Computed values

Calculations on tetragonal BaPbSe3 (I4/mcm) with DFT (PBEsol) yield an electronic density of states near the Fermi level (within about 0.2 eV) of 0.113 states/eV per atom.